double perovskite strontium iron tungstate, gap: HSE06, wavelength: 589, thickness: 500; r2SCAN+U with independent particles and HSE06's gap, where absorption reaches 1 per μm; optical absorption edge taken at α = 1 μm⁻¹: 2.14 eV
ZnMg₃Te₄ (space group I4̄2m, tetragonal); r²SCAN; shear modulus G: 16 GPa; Young's modulus (Y): 41 GPa